DFT results

Crystal  Space group  System  Method  Remark  Energy of substitution [eV]
TaWS2Se2  Pm  Cl substituting for Se (site 1 of 4), 1 in 8  rev-vdW-DF2  -  0.23
orthorhombic perovskite ZrSrO$_{3}$  Pnma  In incorporated on the Sr sublattice, 1/8 substitution  DFT (PBEsol)  -  5.20
TiRh3  Pm-3m  Y substituting for Rh, 1 in 24  OFR2  doubtful: it includes the strain energy of another functional's geometry  1.14
BiTe$_{2}$  C2/m  S incorporated on the Te sublattice (site 3 of 4), 1/24 substitution  optB88-vdW  -  -0.19
Ni$_{2}$AgAsO$_{6}$  R3  Zn incorporated on the Ag sublattice, 1/4 substitution  r2SCAN+rVV10  -  -3.31
ordered NaAlS$_{0.5}$Se$_{1.5}$  C2  Sb incorporated on the S sublattice, 1/6 substitution  MACE-MPA-0 (machine-learned potential)  -  2.92
GaZr$_{4}$Ge$_{7}$  C2  Pb incorporated on the Ga sublattice, 1/4 substitution  MACE-MPA-0 (machine-learned potential)  -  1.24
In$_{2}$ScS$_{4}$  Imma  Al incorporated on the In sublattice (4-fold site), 1/8 substitution  AM05  -  -0.91
L12 Ru$_{3}$Nb  -  Lu incorporated on the Nb sublattice, 1/8 substitution  optB88-vdW  doubtful: it includes the strain energy of another functional's geometry  0.63
ordered In$_{0.25}$Ga$_{0.5}$Al$_{0.25}$As  Pmm2  Si incorporated on the Ga sublattice (site 1 of 2), 1/8 substitution  WC  doubtful: it includes the strain energy of another functional's geometry  1.28
purple gold (Al$_{2}$Au)  -  Mg incorporated on the Au sublattice, 1/8 substitution  DFT (PBEsol)  -  2.96
Al$_{3}$Mo$_{4}$  I4/mmm  Fe incorporated on the Mo sublattice (next to 6 Al and 8 Mo), 1/20 substitution  r2SCAN meta-GGA  -  1.05
α-AlAgO$_{2}$  -  Br incorporated on the O sublattice, 1/14 substitution  r2SCAN meta-GGA  doubtful  5.33
GaIn$_{5}$As$_{3}$Sb$_{3}$  Pmm2  Sn incorporated on the In sublattice (site 5 of 5), 1/10 substitution  r2SCAN meta-GGA  -  1.00
CuInSiTe4  I-4  Zn substituting for In, 1 in 5  MACE-MPA-0 (machine-learned potential)  -  0.06
Sn$_{2}$AgAs$_{3}$  Cc  C incorporated on the As sublattice (site 1 of 3), 1/18 substitution  DFT (PBEsol)  -  2.54
InGa2AlSe4  P3m1  Pb substituting for Al (next to 1 In and 3 Se), 1 in 6  r2SCAN+D3(BJ)  -  1.69
NiAs-type SnPt  -  Si incorporated on the Sn sublattice, 1/24 substitution  r2SCAN meta-GGA  -  0.30
L12 Ni3Sn  Pm-3m  Ag substituting for Sn, 1 in 8  PET-MAD-S 1.6 (machine-learned potential)  -  1.81
AgYCaS$_{3}$  C2/m  Cl incorporated on the S sublattice (next to 4 Ag and 2 Y), 1/18 substitution  r2SCAN+D3(BJ)-ATM  -  0.52
Cu3Au-type Ni$_{3}$Mn  -  vanadium incorporated on the Ni sublattice, 1/24 substitution  DFT (PBEsol)  doubtful  -0.30
TiBaO$_{3}$  Pm  Si incorporated on the O sublattice (next to 1 Ti), 1/18 substitution  SevenNet-l3i5 (machine-learned potential)  -  8.36
Cu2GeTe3  Cc  Pb substituting for Ge, 1 in 6  WC  doubtful: it includes the strain energy of another functional's geometry  0.19
delafossite CoPdO$_{2}$  -  Re incorporated on the Co sublattice, 1/7 substitution  r2SCAN meta-GGA  doubtful  1.44
Bi$_{2}$SnIn$_{2}$  C2/m  Mg incorporated on the In sublattice (2-fold site), 1/12 substitution  optB88-vdW  doubtful: it includes the strain energy of another functional's geometry  -0.14
SnNiSb  R-3m  Bi incorporated on the Sb sublattice, 1/8 substitution  HSE06 hybrid DFT  -  0.21
FeW$_{2}$B$_{2}$  P4/mbm  Se incorporated on the B sublattice, 1/12 substitution  DFT (PBEsol)  -  4.57
Au$_{3}$Pt  Pmm2  Ni incorporated on the Au sublattice (site 1 of 3), 1/24 substitution  DFT (PBEsol)  -  0.28
SnIn$_{3}$AuSb  Pmm2  Bi incorporated on the Sn sublattice, 1/4 substitution  HSE06 hybrid DFT  doubtful  -0.11
MgK$_{2}$Cl$_{2}$I$_{2}$  I4/mmm  S incorporated on the Cl sublattice, 1/10 substitution  r2SCAN meta-GGA  -  2.77
ScTlGeBr6  P312  In substituting for Tl, 1 in 6  vdW-DF3-opt2  doubtful: it includes the strain energy of another functional's geometry  0.32
CoK$_{2}$S$_{2}$  Ibam  Sr incorporated on the K sublattice, 1/12 substitution  PET-OMat-S+D3(BJ) (machine-learned potential)  not the ground state  -1.38